Computed values

The Be_C–Sn_C center in C (space group Fd3̄m) (charge +1, spin 1/2, about Cs symmetry, nucleus: C with 4 C at 1.53 to 1.55 Å, 2.36 Å from the atom with the most spin, mean of 2 alike) was studied in HSE06, where its ¹³C hyperfine A-tensor eigenvalue closest to zero equals 6.17 MHz, its ¹³C hyperfine principal value A_2 (intermediate in magnitude) equals 6.35 MHz, its A(¹³C) principal value (largest in magnitude) equals 14.5 MHz and its core spin-polarisation contribution to the ¹³C Fermi contact term equals -2.80 MHz.